Simulation summary

According to r2SCAN, Rh₂Ta [Cmmm] has a D(E) averaged from about 0.2 eV below to about 0.2 eV above EF of 0.453 states/eV per atom.

According to r2SCAN, the neutral point defect V_Ru (next to 3 Ga and 6 U) in GaRuU [P31m] (periodic cell with 27 atoms) has a D(E) averaged from about 0.4 eV below to about 0.4 eV above EF of 1.087 states/eV per atom, a spin polarization near the Fermi level of 25.86 % and a maximum local spin moment of 1.749 μB.

According to r2SCAN+D3(BJ)-ATM, the CuMgAs(11-20) surface [P3m1] (film thickness 8.2 Å) has an electron affinity χ of 4.0 eV.

According to PET-MAD-S 1.6+D3(BJ) (machine-learned potential), ZnMg₂S₂Te [Cmc2₁] has a formation energy per atom of -1.3 eV/atom.

At the LDA level, the point defect Te_S (site 2 of 3) in a sheet of Pt₂HfS₃Se₃ (1 of 9 replaced) (remark: doubtful: it includes the strain energy of another functional's geometry) shows a substitution energy E_sub of 0.1 eV.

According to sX-LDA, the neutral point defect V_S in Cu₃TeS₃F [R3m] (periodic cell with 32 atoms) has a calculated largest energy gap near the Fermi level of 0.995 eV and a calculated HOMO-LUMO gap of 0.995 eV.

According to PBEsol, Mn substituting for Ni in SrNi2Zn3 [P6/mmm] (1 in 12) has a D(E) averaged from about 0.4 eV below to about 0.4 eV above EF of 0.528 states/eV per atom, a spin polarization near the Fermi level of -6.66 %, a total spin magnetic moment of the cell of 2.725 μB and a maximum local spin moment of 3.170 μB.

According to r2SCAN, the point defect Cd_Ag in Cu₂Ag [P-3m1] (1 of 9 replaced) has a substitution energy E_sub of 0.0 eV.